At the HSE06-D3(BJ)//r2SCAN+rVV10 level, the reaction Hf(C2H5)2* + 2 F* → Hf vacancy + HfF2(C2H5)2(g) at a top Hf atom (originally bonded to 6 F) on (100) surface of HfF4 (1.52 nm² supercell) (remark: not checked against measurements) shows an etch product desorption energy of 3.05 eV.
At the HSE06-D3(BJ)//r2SCAN+rVV10 level, the reaction Li* + F* → Li vacancy + LiF(g) at a top Li atom (originally bonded to 5 F) on LiF(100) (1.18 nm² cell) (remark: not checked against measurements) shows an etch product desorption energy of 4.22 eV.
According to rev-vdW-DF2//r2SCAN+rVV10, the reaction Al(OCH3)* + 2 F* → Al vacancy + AlF2(OCH3)(g) at a top Al atom (originally bonded to 3 O and 3 F) on α-Al2O3(0001) slab with a fluorinated surface holding 15.3 F per nm² (1.37 nm² supercell) (remark: not checked against measurements) has an etch product desorption energy of 4.34 eV.
At the r2SCAN+rVV10 level, the reaction Ru(acac)2* → Ru(acac)2(g) at the added Ru atom (originally bonded to 3 Ru) on Ru(0001) surface with an adatom (1.57 nm² supercell) (remark: not checked against measurements) shows an etch product desorption energy of 4.58 eV.